With r2SCAN, we obtain for Co1 Ni1 Si2 Ti2 [Pmc2_1, orthorhombic] a density of states within about 0.4 eV of the Fermi level of 0.671 states/eV per atom. Calculations on Mn1 Mo1 V2 [P4/mmm, tetragonal] with PET-OMat-S (machine-learned potential) yield a volume of 13.3 Å³ per atom. With r2SCAN, we obtain for Fe1 Nb8 S9 [P1, triclinic] (middle impurity pair) a shortest distance between the two Fe atoms of 3.895 Å. With r2SCAN, we obtain for Cd1 Pb4 S4 Te1 [Immm, orthorhombic] (remark: doubtful) a mean electron effective mass of 0.21 electron masses. With PBEsol, we obtain for a Mo_Cr center in Co7 Cr1 [Fm-3m, cubic] (substitution level 1/4) (remark: doubtful) a substitution energy of 0.11 eV. Calculations on a neutral V_Pt center in La4 Pt1 [I4/m, tetragonal] (25-atom supercell) with r2SCAN yield a mean outward shift of the defect site's first shell of neighbours of 0.011 Å and a largest shift of a host atom of 0.166 Å. Calculations on Cd4 S1 Te3 [P-43m, cubic] with LDA (remark: doubtful: it includes the strain energy of another functional's geometry) yield a formation energy of -0.39 eV per atom. Calculations on a neutral V_Pt center in Co1 Pt1 Zn2 [P4/mmm, tetragonal] (32-site supercell, all Δμ = 0 relative to the elemental phases) with MACE-MPA-0 (machine-learned potential) yield a formation energy of 1.66 eV.